Calculated properties

r2SCAN+rVV10 gives orthorhombic Rb2Mg3Te4 (#21) a bulk elastic modulus of 21 GPa.
DFT-r2SCAN predicts that monoclinic BeAl4Te7(001) surface (#4) has a specific surface energy of 0.4 J m⁻².